Computed values

Formula  Space group  Case  Functional  Remark  Result
aminated m-HfO2(001) carrying 3.8 μ2-NH2 and 3.8 μ2-OH per nm²  -  band of the bend of NH bonded to three Hf (mixed with the twist of NH2 bonded to two Hf; bend of OH bonded to three Hf; the lower in wavenumber of 2 such; 2 modes per cell) at the reacting site after the step N-H* + HfCl4 → N-HfCl3* + HCl, cell area 1.1 nm²  r²SCAN+rVV10  not checked against measurements; the product may have lower forms  infrared intensity per cell for polarization perpendicular to the surface 35 km/mol
Ti5Si3  P63/mcm  V on Si's site, rich limits set by the pure elements or spontaneous vacancies, ignoring other compounds  optB86b-vdW on r²SCAN geometries  not checked against measurements  defect formation energy of dissolved V, Ti-rich chemical potentials, bulk V reference 0.87 eV; defect formation energy of dissolved V, Si-rich chemical potentials, bulk V reference 2.93 eV
clean Cu(111)  -  one impact of a neutral 50 eV Ar atom, normally incident, aimed 1.39 Å from one top-layer Cu atom and 1.43 Å from another, substrate temperature 0 K, depths relative to the highest substrate atom, negative above it  r²SCAN molecular dynamics  one trajectory, not a mean  increase in potential energy at t = 0.8 fs -0.03 eV; increase in potential energy at t = 5 fs 0.01 eV; increase in potential energy at t = 9.2 fs 0.37 eV; increase in potential energy at t = 13.4 fs 1.92 eV; increase in potential energy at t = 17.8 fs 7.60 eV; increase in potential energy at t = 22.7 fs 20.72 eV
near-interface N_O in an a-Al2O3/a-InGa3Zn2O8 stack  -  2.5 Å into the a-InGa3Zn2O8 from interface 1  hybrid DFT (HSE06)  one site in one model; the glass itself may hold the carrier; includes a wider rearrangement of the stack; an unsure charge correction; this method missed its lab check  +5/-1 trap level above the valence band edge of amorphous InGa3Zn2O8 2.22 eV
monolayer WSe2  -  etch step Cl2(g) → Cl (held as an anion, near the surface but with no covalent bond to it) + Cl (on 1 Se) (Cl2 breaking its Cl-Cl bond), 1.51 nm² cell  RPBE//r²SCAN+rVV10  not checked against measurements  E_ads = E(surface + reactant) − E(surface) − E(reactant) 0.03 eV; reaction energy ΔEr (product relative to isolated reactants) 1.17 eV
first intermediate in the aqueous cleavage of the Si-Si bond of Si(OH)3-Si(SiH3)2GeH3 (a cluster model of SiGe) by HF2⁻  -  3 further explicit waters, etchant at 1 mol/L, associative path; at this point: adduct  ωB97M-V/SMD//B3LYP-D4  -  Si-Si Wiberg bond order (bond to the leaving group) 0.82; partial charge on the central Si from IAO population analysis 1.61 e; leaving Si atom charge (IAO) -0.24 e; Si-F Wiberg bond order (new bond) 0.45
Al3Ru2  I4/mmm  freestanding 2.86-nm-thick (001)-oriented thin film, 20 atomic planes, both surfaces ending in Al 1.26 Å above the adjacent Ru plane as cut  DFT (r2SCAN)  -  relaxed interlayer distance between layers 1 and 2 from the top 1.161 Å; relaxed interlayer distance between layers 2 and 3 from the top 1.558 Å; relaxed interlayer distance between layers 3 and 4 from the top 1.487 Å
a free-standing (110) film of 6 cation layers cut from rutile (P42/mnm) TiO2  -  2×1 cell, bare, doped with 2 N for O and 1 O vacancy per 38 Å² cell, dopants in the outermost cation layer  r²SCAN on r²SCAN+rVV10 geometries  the same calculation in r2SCAN+rVV10 missed its lab check  dopant segregation energy with respect to the film centre (negative if favourable) -0.436 eV per N
Ti2AlN  P63/mmc  Ga migration by the vacancy mechanism, on Al's site, paired with a vacancy of Al  DFT (r2SCAN)  this method missed its lab check; diffusion in real samples may be far faster  activation energy for diffusion including the vacancy formation energy relative to bulk aluminum 3.97 eV
aqueous cleavage of the Si-N bond of Si(OPO(OH)2)(OH)2-NHSiH3 (a cluster model of nitride in phosphoric acid) by two HF  -  extra explicit H2O: 3, etchant: 1 mol/L, preassociated, mechanism: associative  LC-ωPBE-D3(BJ)/SMD//B3LYP-D4  this method missed its lab check  complexation free energy at 25 °C (reactant complex minus separated reactants) -8.7 kJ/mol; G(TS1) − G(separated reactants) for Si–F formation at 25 °C 27.7 kJ/mol; Gibbs free energy of the first intermediate (adduct) relative to the separated reactants at 25 °C -2.5 kJ/mol; relative free energy of the second transition structure (H transfer) at 25 °C, with the sum of the isolated reactants set to zero 1.1 kJ/mol; relative free energy at 25 °C of the adduct formed as the second intermediate, with the sum of the isolated reactants set to zero -44.0 kJ/mol; Gibbs energy ΔG of the Si–N bond-breaking transition state TS3 at 25 °C referenced to infinitely separated reactants -18.8 kJ/mol
reaction chd* → cyclo[CH2CHCHCHCHCH]* + H* on Al/Ru-terminated RuAl(110)  -  chd: 1,3-cyclohexadiene  optB88-vdW//rev-vdW-DF2  the same calculation in rev-vdW-DF2 missed its lab check  transition-state energy relative to the adsorbed reactant 0.29 eV; ETS relative to the gas-phase reactant -1.71 eV
cubic rocksalt (B1) AlN with beryllium and zirconium substituting 12.5% and 12.5% of the cations, respectively  -  relaxed lattice parameters and positions (zero stress), one Al36Be6Zr6N48 SQS, no configurational averaging  HSE06 on r²SCAN+rVV10 geometries  the same calculation in r2SCAN+rVV10 missed its lab check  energy relative to the wurtzite-type (B4) structure 237.7 meV per formula unit